DFT results

At the DFT-r2SCAN level, BaCu2Ga in R-3m shows an E_f of -0.25 eV atom⁻¹.
At the DFT-r2SCAN level, ZnSO4 in No. 62 shows an E_f of -1.57 eV atom⁻¹. In the lab, ZnSO4 (Pnma) shows a formation enthalpy of -978.55 kJ/mol (298 K).
According to DFT-r2SCAN, Mg2Pd in No. 189 has an E_f of -0.48 eV atom⁻¹.
At the DFT-r2SCAN level, K2PtBr4 in P4/mmm shows an E_f of -1.30 eV atom⁻¹. Experimentally, K2PtBr4 (P4/mmm) has a formation enthalpy of -915 kJ/mol (298 K).
At the DFT-r2SCAN level, NaLi2Sb in No. 225 shows an E_f of -0.70 eV atom⁻¹.
According to DFT-r2SCAN, Pa3P4 in No. 220 has an E_f of -1.36 eV atom⁻¹.
At the DFT-r2SCAN level, HoGa2 in P6/mmm shows an E_f of -0.75 eV atom⁻¹.
At the DFT-HSE06 level, H2O2 in P41212 shows an E_f of -0.52 eV atom⁻¹.